Q: What does r2SCAN give for tetragonal BaSrY26Zn5S23 [P4/mmm, tetragonal]?
A: The total magnetic moment per atom is 0.00 Bohr magnetons per atom.

Task: estimate the HSE06 result for Ru2ZrAl [Fm-3m].
Answer: total magnetic moment per atom 0.00 Bohr magnetons per atom

Q: What does r2SCAN give for CsPmO2 [P63/mmc] (remark: 4f moments left out)?
A: The total magnetic moment per atom is 0.00 Bohr magnetons per atom.

Task: estimate the r²SCAN+rVV10 result for rhombohedral BeSO4 (beryllium sulphate) [R32, rhombohedral].
Answer: total magnetic moment per atom 0.00 Bohr magnetons per atom

Task: estimate the r2SCAN result for rhombohedral Sc2Hf2C3N [R-3m, rhombohedral].
Answer: total magnetic moment per atom 0.00 Bohr magnetons per atom

Q: What does r²SCAN+U give for Sc3MoO6 [Ia-3]?
A: The total magnetic moment per atom is 0.00 Bohr magnetons per atom.

Task: estimate the r²SCAN+rVV10 result for orthorhombic silver(I) nitrate.
Answer: total magnetic moment per atom 0.00 Bohr magnetons per atom

Task: estimate the r2SCAN result for tetragonal CrFePt2 [P4/mmm, tetragonal].
Answer: total magnetic moment per atom 0.00 Bohr magnetons per atom

Q: What does r²SCAN+rVV10 give for LiB22N22 [P-1]?
A: The total magnetic moment per atom is 0.00 Bohr magnetons per atom.

Task: estimate the r2SCAN result for tetragonal MgHf2ZnAl8 [I-4m2, tetragonal].
Answer: total magnetic moment per atom 0.00 Bohr magnetons per atom

Task: estimate the r2SCAN result for hexagonal LiIrAsP [P6_3mc, hexagonal].
Answer: total magnetic moment per atom 0.00 Bohr magnetons per atom

Task: estimate the HSE06 result for pyrite-type stannic oxide.
Answer: total magnetic moment per atom 0.00 Bohr magnetons per atom

Task: estimate the r2SCAN result for hexagonal Zr10As11 [P-6m2, hexagonal].
Answer: total magnetic moment per atom 0.00 Bohr magnetons per atom

Q: What does r²SCAN+rVV10 give for monoclinic RbHf4Cl5 [P2/c, monoclinic]?
A: The total magnetic moment per atom is 0.00 Bohr magnetons per atom.

Q: What does r2SCAN give for triclinic Ti3WO6(PO4)2 [P1, triclinic]?
A: The total magnetic moment per atom is 0.00 Bohr magnetons per atom.

Q: What does HSE06 give for tetragonal Hg6Ga2Se9 [P-4n2, tetragonal]?
A: The total magnetic moment per atom is 0.00 Bohr magnetons per atom.

Q: What does r²SCAN+rVV10 give for rhombohedral YSbI6 [R3, rhombohedral]?
A: The total magnetic moment per atom is 0.00 Bohr magnetons per atom.

Q: What does r²SCAN+rVV10 give for RbSb [P21/c]?
A: The total magnetic moment per atom is 0.00 Bohr magnetons per atom.

Task: estimate the r2SCAN result for Ho2NiSn6 [Cmmm] (remark: 4f moments left out).
Answer: total magnetic moment per atom 0.00 Bohr magnetons per atom

Task: estimate the r2SCAN result for orthorhombic Ti3In2Pb [Pmma, orthorhombic].
Answer: total magnetic moment per atom 0.00 Bohr magnetons per atom

Q: What does r2SCAN give for orthorhombic Ba2AcZr3AsO8 [Pmma, orthorhombic]?
A: The total magnetic moment per atom is 0.00 Bohr magnetons per atom.

Q: What does r2SCAN give for orthorhombic ScIrGa [Pnma, orthorhombic]?
A: The total magnetic moment per atom is 0.00 Bohr magnetons per atom.

Task: estimate the r2SCAN result for orthorhombic Cd2As2Te [P222_1, orthorhombic].
Answer: total magnetic moment per atom 0.00 Bohr magnetons per atom

Task: estimate the r2SCAN result for hexagonal GaTaTe2 [P-6m2, hexagonal].
Answer: total magnetic moment per atom 0.00 Bohr magnetons per atom

Q: What does r2SCAN give for TiPt7 [I4/mmm]?
A: The total magnetic moment per atom is 0.00 Bohr magnetons per atom.

Task: estimate the r²SCAN+rVV10 result for hexagonal CaBe4SnO7 [P6_3mc, hexagonal].
Answer: total magnetic moment per atom 0.00 Bohr magnetons per atom

Task: estimate the r2SCAN result for Zr34Mo2O37 [Amm2] (remark: the magnetic order is undecided).
Answer: total magnetic moment per atom 0.01 Bohr magnetons per atom

Task: estimate the r2SCAN result for orthorhombic Ca3Y2Ge5 [Cmcm, orthorhombic].
Answer: total magnetic moment per atom 0.00 Bohr magnetons per atom

Task: estimate the r2SCAN result for tetragonal TiAl2 [I4_1/amd, tetragonal].
Answer: total magnetic moment per atom 0.00 Bohr magnetons per atom

Task: estimate the r²SCAN+rVV10 result for zircon-type holmium vanadate (remark: 4f moments left out).
Answer: total magnetic moment per atom 0.00 Bohr magnetons per atom

Q: What does r2SCAN give for Ba2Sr2Hf3Nb4O15 [P21/c]?
A: The total magnetic moment per atom is 0.00 Bohr magnetons per atom.

Q: What does r2SCAN give for B2 ScCd [Pm-3m]?
A: The total magnetic moment per atom is 0.00 Bohr magnetons per atom.